Within r2SCAN0, tungsten on the silicon site (site 1 of 3) in HP2-SiS$_{2}$ (1 in 12) is found to have a calculated widest gap near the Fermi level of 2.954 eV, a calculated gap between filled and empty levels of 2.954 eV, a net spin moment of the cell of 2 μB and a largest spin moment on one atom of 1.194 μB. MgCd$_{5}$Te$_{6}$ [#146] was studied in PBEsol, where its calculated widest gap near the Fermi level equals 0.945 eV and its calculated gap between filled and empty levels equals 0.945 eV. When undoped Y2O3 (Ia-3) is measured, the band gap is 5.5 eV. Within r2SCAN, titanium on the yttrium site in hexagonal Y$_{2}$O$_{3}$ [#164] (1 in 18) (remark: doubtful: the run may have ended in a false, metastable or unconverged electronic or spin state) is found to have a calculated widest gap near the Fermi level of 3.666 eV and a calculated gap between filled and empty levels of 0.000 eV. When undoped BP (adamantine, F-43m) is measured, the band gap is 2.0 eV (300 K). Within SCAN+rVV10, arsenic on the boron site in wurtzite BP [#186] (1 in 24) is found to have a calculated widest gap near the Fermi level of 0.595 eV and a calculated gap between filled and empty levels of 0.000 eV. Indium on the germanium site (site 8 of 11) in Ge$_{11}$Si$_{5}$ [#8] (1 in 33) was studied in HSE06, where its calculated widest gap near the Fermi level equals 0.821 eV and its calculated gap between filled and empty levels equals 0.000 eV. Cs$_{5}$CuO$_{2}$Te [#123] was studied in HSE06, where its calculated widest gap near the Fermi level equals 1.935 eV and its calculated gap between filled and empty levels equals 1.935 eV. Within HSE06, a neutral Pb vacancy (site 2 of 2) in InPb2I5 [Fmmm] (32-atom cell) is found to have a calculated widest gap near the Fermi level of 2.172 eV and a calculated gap between filled and empty levels of 0.000 eV. Within AM05, a neutral P-on-Cu antisite (site 2 of 2) in MgCu2P2O8 [P1] (26-atom cell) (remark: doubtful: the run may have ended in a false, metastable or unconverged electronic or spin state) is found to have a calculated widest gap near the Fermi level of 2.106 eV and a calculated gap between filled and empty levels of 0.000 eV. A neutral vacant O site (site 5 of 6) in CuMg2TeO6 [P1, #1] (30-atom host supercell) was studied in r2SCAN, where its calculated widest gap near the Fermi level equals 0.979 eV and its calculated gap between filled and empty levels equals 0.434 eV. Indium on the lutetium site in LiLuC$_{2}$O$_{6}$ [#148] (1 in 4) was studied in optB88-vdW, where its calculated widest gap near the Fermi level equals 3.895 eV and its calculated gap between filled and empty levels equals 3.895 eV. Experimentally, CdSe (P63mc) has a band gap of 1.8 eV (hexagonal). Within sX-LDA, hexagonal CdSe is found to have a calculated widest gap near the Fermi level of 1.289 eV and a calculated gap between filled and empty levels of 1.289 eV. Zinc on the aluminum site in AlNbO$_{4}$ [#13] (1 in 8) was studied in HSEsol, where its calculated widest gap near the Fermi level equals 4.415 eV, its calculated gap between filled and empty levels equals 0.000 eV, its net spin moment of the cell equals 1 μB and its largest spin moment on one atom equals 0.090 μB. Within TM, a neutral vacant selenium site (next to 2 Cr, 1 Ga and 1 Zn) in Zn$_{2}$Cr$_{3}$GaSe$_{8}$ [#166] (28-atom cell) (remark: not the ground state; doubtful: the moment doesn't fit the electron count, so bands are partly filled on this k-mesh) is found to have a calculated widest gap near the Fermi level of 0.287 eV and a calculated gap between filled and empty levels of 0.000 eV. Neutral cadmium on the zinc site in Mg$_{2}$CdZnO$_{4}$ [#115] (32-atom cell) was studied in HSE06, where its calculated widest gap near the Fermi level equals 2.858 eV and its calculated gap between filled and empty levels equals 2.858 eV. Within optB88-vdW, neutral tellurium on the selenium site (site 2 of 2) in Cu$_{3}$Ga$_{3}$Se$_{2}$Te$_{4}$ [#9] (24-atom cell) is found to have a calculated widest gap near the Fermi level of 0.315 eV and a calculated gap between filled and empty levels of 0.315 eV. As measured, undoped MgO (NaCl type, Fm-3m) has a band gap of 8.0 eV. Nitrogen on the oxygen site (site 4 of 6) in MgO [#156] (1 in 24) was studied in mBEEF, where its calculated widest gap near the Fermi level equals 2.116 eV and its calculated gap between filled and empty levels equals 1.051 eV. Within HSE06, LiNbO$_{2}$ [#194] is found to have a calculated widest gap near the Fermi level of 2.577 eV and a calculated gap between filled and empty levels of 2.394 eV. Within GW (G₀W₀@r2SCAN), a neutral hydrogen interstitial defect in Na$_{4}$FeO$_{3}$ [#9] (48-atom cell) (remark: doubtful) is found to have a calculated widest gap near the Fermi level of 1.220 eV. Within HSE06, neutral arsenic on the phosphorus site (site 2 of 7) in In$_{7}$AlP$_{7}$As [#6] (32-atom cell) is found to have a calculated widest gap near the Fermi level of 1.382 eV and a calculated gap between filled and empty levels of 1.382 eV. W$_{3}$MoS$_{5}$Te$_{3}$ [#6] was studied in HSE06, where its calculated widest gap near the Fermi level equals 0.230 eV and its calculated gap between filled and empty levels equals 0.230 eV. Within HSE06, a neutral Ti vacancy in CuTiO3 [P-1] (30-atom cell) (remark: doubtful) is found to have a calculated widest gap near the Fermi level of 1.396 eV. A neutral K vacancy in K3TeH [Pm-3m] (40-atom cell) was studied in DD-RSH-CAM, where its calculated widest gap near the Fermi level equals 3.820 eV, its net spin moment of the cell equals 1 μB and its largest spin moment on one atom equals 0.165 μB. Within r2SCAN+D3(BJ), a neutral vacant indium site (site 2 of 2) in CsYIn$_{2}$Br$_{6}$ [#146] (30-atom cell) is found to have a calculated widest gap near the Fermi level of 1.954 eV and a calculated gap between filled and empty levels of 0.588 eV. BaTeI [#12] was studied in SCAN+rVV10, where its calculated widest gap near the Fermi level equals 1.185 eV and its calculated gap between filled and empty levels equals 1.185 eV.